Calculated properties

- thermal ALD of RhAl on Al/Rh-terminated RhAl(110) from RhCp(CO)2, then Al(CH3)3, then H2, doses: 10 Pa for 2 s then 100 Pa for 10 s then 100 Pa for 10 s, with 5 s purges: a mean-field microkinetic model on RPBE//rev-vdW-DF2 (worse than guessing on published processes) (remark: this model missed its lab check; the model has no sink for the precursor's carbon, so any that stays limits growth; no growth of RhAl, with solid C favoured; that may be false, as this functional puts deposition too far uphill) net Al growth per cycle (100 °C) 0.00 atoms/nm², net Rh growth per cycle (100 °C) 0.00 atoms/nm²
- Al₃Ti ALD (thermal, substrate: Al-terminated Al₃Ti(110), pulse 1: TiI₄, pulse 2: Al(N(CH₃)₂)3, pulse 3: H₂), doses: 10 Pa for 2 s then 100 Pa for 10 s then 100 Pa for 10 s, with 5 s purges: a mean-field microkinetic model on optB88-vdW//rev-vdW-DF2 (worse than guessing on published processes) (remark: this model missed its lab check; saturation is unsure, as dense layers rebuild the surface; no growth of Al3Ti, with solid TiC favoured; that may be false, as this functional puts deposition too far uphill; the amount may depend on the film's assumed reach) net Al growth per cycle (300 °C) -0.12 atoms/nm², net Ti growth per cycle (300 °C) -0.040 atoms/nm²